Calculated properties

PrScO$_3$ [Cmcm, No. 63], permittivity: PBEsol; an optimally tuned hybrid with PBEsol's permittivity (remark: 4f levels left out); calculated VBM–CBM gap 3.9 eV [expt.: PrScO3 (Pnma): band gap = 4.74 eV]